- Cd3AsI2Br (Pm), at 300 K: r2SCAN+rVV10 frequency at 50% cumulative lattice thermal conductivity for 100 nm grains 23 cm⁻¹, frequency at 90% cumulative lattice thermal conductivity for 100 nm grains 103 cm⁻¹
- zincochromite (ZnCr2O4), at a temperature of 600 K: r2SCAN+U lattice thermal conductivity κL 20 W m⁻¹ K⁻¹, phonon thermal conductivity of the isotopically pure crystal 20 W m⁻¹ K⁻¹, lattice thermal conductivity including grain-boundary scattering (100 nm grains) 10 W m⁻¹ K⁻¹, thermal diffusivity of the lattice 5.3 mm²/s, constant-volume heat capacity 3.67 MJ/(m³ K), heat-capacity-weighted mean anharmonic linewidth relative to frequency (%) 1.3
- K2TeS3 (P2_1/c, monoclinic): r2SCAN+rVV10 average phonon frequency of the K atoms 117 cm⁻¹, average phonon frequency of the Te atoms 124 cm⁻¹, average phonon frequency of the S atoms 199 cm⁻¹
- La2Te4SeS (Amm2), at 600 K: r2SCAN+rVV10 median phonon MFP for thermal transport 5.5 nm, median velocity of the phonons responsible for heat conduction 1.9 km/s, median phonon scattering time for heat-carrying modes 2.6 ps